Calculated properties

TaTi₂SiC₄ [P3m1], -2.4% [0001] uniaxial strain, lateral dimensions fixed by OFR2 -> density of states N(E) averaged over approximately EF ± 0.2 eV 0.260 states/eV per atom, ΔE vs. the undeformed cell 7.285 meV/atom, uniaxial tensile stress (negative in compression) -7.122 GPa
ZnZrTa [Cmme], on the lattice of MgZrTa by HSE12 -> density of states N(E) averaged over approximately EF ± 0.2 eV 0.806 states/eV per atom
IrNiSn₄ [P4/mmm] by OFR2 -> density of states N(E) averaged over approximately EF ± 0.2 eV 0.325 states/eV per atom
Ba2CaLaSb2 [P-4m2], on the lattice of Ba2CaScSb2 by r2SCAN+SOC (remark: doubtful: the average over energy may be far from the value at the Fermi level itself, and can even change the other way) -> density of states N(E) averaged over approximately EF ± 0.2 eV 1.349 states/eV per atom
SrLa2Ga3 [P4/mmm] by HSE06 -> density of states N(E) averaged over approximately EF ± 0.2 eV 0.418 states/eV per atom
Y2Ir2Cu [Immm], -4.5% uniaxial strain along [010] by HSE06 -> density of states N(E) averaged over approximately EF ± 0.2 eV 0.457 states/eV per atom, ΔE vs. the undeformed cell 13.75 meV/atom, uniaxial tensile stress (negative in compression) -4.949 GPa
Cr₅Cu [Cmmm] by r2SCAN+rVV10 -> density of states N(E) averaged over approximately EF ± 0.2 eV 0.849 states/eV per atom
Pd₄AuSn [C2/m], ε_[001] = -0.75%, uniaxial by SOGGA -> density of states N(E) averaged over approximately EF ± 0.2 eV 0.430 states/eV per atom, ΔE vs. the undeformed cell 0.417 meV/atom, uniaxial tensile stress (negative in compression) -1.139 GPa
RuNbCN [Amm2], on the lattice of RuMoCN by HISS -> density of states N(E) averaged over approximately EF ± 0.2 eV 0.340 states/eV per atom
alpha-VIr [Cmmm], -2.4% uniaxial strain along [010] by AM05 -> density of states N(E) averaged over approximately EF ± 0.2 eV 0.660 states/eV per atom, mean Fermi velocity ⟨vF⟩ 2.812 10⁵ m/s
TaSi [Cmcm] by r2SCAN+rVV10+SOC -> density of states N(E) averaged over approximately EF ± 0.2 eV 0.473 states/eV per atom, mean Fermi velocity ⟨vF⟩ 5.750 10⁵ m/s
CsLiO₂Cl [Cm] by WC -> density of states N(E) averaged over approximately EF ± 0.2 eV 0.874 states/eV per atom
Mn2CuGe [P4/mmm] by LDA -> density of states N(E) averaged over approximately EF ± 0.2 eV 0.709 states/eV per atom, mean Fermi velocity ⟨vF⟩ 2.391 10⁵ m/s, spin polarization ratio near the Fermi energy 10.62 %, maximum site-projected spin moment 2.269 μB
Y₃Ni₂Au [P4/mmm] by SCAN -> density of states N(E) averaged over approximately EF ± 0.2 eV 0.696 states/eV per atom
LaCu2Si [R-3m] by PBEsol+SOC -> density of states N(E) averaged over approximately EF ± 0.2 eV 0.596 states/eV per atom
BaMg₂AgAl [I4mm] by LDA -> density of states N(E) averaged over approximately EF ± 0.2 eV 0.816 states/eV per atom